Zr-Zn compound Zr6Zn7 (No. 166) | MACE-MPA-0 (machine-learned potential) | V/N 17.9 Å³ per atom
lanthanum copper zirconium sulfide (La3CuZrS7) (No. 173), ε_biax = -2.4% in the (10-10) plane | r²SCAN | V/N 23.5 Å³ per atom
YCdAl (P63/mmc) | r²SCAN | V/N 22.8 Å³ per atom
PN2Cl5 (No. 1), at p = 1.5 GPa | HSE06+D3 | V/N 23.7 Å³ per atom